r2SCAN gives GaBiSb2O8 in #15 a density of 7.58 g/cm^3, an energy relative to the most stable decomposition products of 4 meV atom⁻¹ and an atomization energy per atom of 4.40 eV atom⁻¹.
r²SCAN+U gives Ta3FeBi2O12 in #7 a density of 8.79 g/cm^3 and an energy relative to the most stable decomposition products of 20 meV atom⁻¹.
vdW-DF-cx predicts that Ta3TiS8 in #10 has a density of 6.27 g/cm^3, an energy relative to the most stable decomposition products of 10 meV atom⁻¹ and a density of states at the Fermi energy of 0.37 per eV per atom.
r²SCAN+rVV10 predicts that pyrite-type ZnSe2 has a density of 6.01 g/cm^3, an energy relative to the most stable decomposition products of 107 meV atom⁻¹ and an atomization energy per atom of 2.81 eV atom⁻¹.
r2SCAN gives VSc3O in #123 a density of 3.81 g/cm^3, an energy relative to the most stable decomposition products of 66 meV atom⁻¹, an atomization energy per atom of 5.14 eV atom⁻¹ and a density of states at the Fermi energy of 0.50 per eV per atom.
r²SCAN+U gives BaCo2As2O8 in #148 a density of 5.19 g/cm^3 and an energy relative to the most stable decomposition products of -28 meV atom⁻¹.
r2SCAN gives Ag2ZnSiO4 in I-4 a density of 6.00 g/cm^3, an energy relative to the most stable decomposition products of 14 meV atom⁻¹ and an atomization energy per atom of 4.51 eV atom⁻¹.
optB86b-vdW predicts that 1T-GeS2 in #164 has a density of 3.82 g/cm^3 and an energy relative to the most stable decomposition products of 80 meV atom⁻¹. In experiments on GeS2 (β (low-temperature form)), the density is 2.99 g/cm³.
r²SCAN+U predicts that cubic NiRbF3 has a density of 4.92 g/cm^3 and an energy relative to the most stable decomposition products of -18 meV atom⁻¹. Experiment gives NiRbF3 (6H, P63/mmc) a density of 4.742 g/cm³ (single crystal, X-ray density, X-ray diffraction).
r2SCAN gives Be2NiY2Si in #25 a density of 4.55 g/cm^3, an energy relative to the most stable decomposition products of 120 meV atom⁻¹, an atomization energy per atom of 4.62 eV atom⁻¹ and a density of states at the Fermi energy of 0.55 per eV per atom.
r2SCAN predicts that GaIn8Ag3 in #139 has a density of 7.48 g/cm^3, an energy relative to the most stable decomposition products of -4 meV atom⁻¹, an atomization energy per atom of 2.61 eV atom⁻¹ and a density of states at the Fermi energy of 0.33 per eV per atom.
PBEsol predicts that PmAl2Ge2 in P-3m1 has a density of 5.42 g/cm^3, an energy relative to the most stable decomposition products of -7 meV atom⁻¹ and a density of states at the Fermi energy of 0.32 per eV per atom.
r2SCAN predicts that Ti7Be4PbSr6BaO26 in #8 has a density of 5.27 g/cm^3, an energy relative to the most stable decomposition products of 46 meV atom⁻¹ and an atomization energy per atom of 6.27 eV atom⁻¹.
r2SCAN gives CuMgP7 in #198 a density of 2.87 g/cm^3, an energy relative to the most stable decomposition products of 92 meV atom⁻¹ and an atomization energy per atom of 3.46 eV atom⁻¹.
r²SCAN+rVV10 gives SnNaN in #160 a density of 4.98 g/cm^3, an energy relative to the most stable decomposition products of 13 meV atom⁻¹ and an atomization energy per atom of 3.35 eV atom⁻¹.
r2SCAN gives RbPO3 in #114 a density of 3.35 g/cm^3, an energy relative to the most stable decomposition products of 16 meV atom⁻¹ and an atomization energy per atom of 4.96 eV atom⁻¹.
r²SCAN+rVV10 predicts that AlSi8As in #160 has a density of 2.63 g/cm^3 and an atomization energy per atom of 4.61 eV atom⁻¹.
r2SCAN gives IrAlSi in Cmce a density of 9.21 g/cm^3, an energy relative to the most stable decomposition products of -62 meV atom⁻¹, an atomization energy per atom of 5.92 eV atom⁻¹ and a density of states at the Fermi energy of 0.01 per eV per atom.
r²SCAN+rVV10 predicts that tetragonal AgI in P4/nmm has a density of 6.27 g/cm^3, an energy relative to the most stable decomposition products of -94 meV atom⁻¹ and an atomization energy per atom of 2.58 eV atom⁻¹. In the lab, AgI (iodyrite (hexagonal), P63mc) shows a density of 5.6 g/cm³. In the lab, AgI (phase not stated) shows a cohesive energy of 108.3 kcal/mol, or 2.348 eV per atom (experimental atomization energy per formula unit).
r²SCAN+D4 predicts that GeAs2Te4 in #166 has a density of 6.30 g/cm^3 and an energy relative to the most stable decomposition products of 27 meV atom⁻¹. In the lab, it shows a density of 6.26 g/cm³ (trigonal, X-ray density).
r2SCAN gives ScAsS in P3m1 a density of 4.01 g/cm^3, an energy relative to the most stable decomposition products of 110 meV atom⁻¹, an atomization energy per atom of 4.75 eV atom⁻¹ and a density of states at the Fermi energy of 0.24 per eV per atom.
r2SCAN predicts that CoYC2 in #38 has a density of 5.98 g/cm^3, an energy relative to the most stable decomposition products of 5 meV atom⁻¹, an atomization energy per atom of 6.40 eV atom⁻¹ and a density of states at the Fermi energy of 0.35 per eV per atom.
r2SCAN gives Hf2GaSbO8 in #71 a density of 8.00 g/cm^3, an energy relative to the most stable decomposition products of 41 meV atom⁻¹ and an atomization energy per atom of 6.16 eV atom⁻¹.
r2SCAN predicts that MnP-type PtSi has a density of 12.29 g/cm^3, an energy relative to the most stable decomposition products of -32 meV atom⁻¹, an atomization energy per atom of 5.86 eV atom⁻¹ and a density of states at the Fermi energy of 0.223 per eV per atom. In experiments on PtSi (Pnma), the density is 12.394 g/cm³ (MnP type, X-ray density).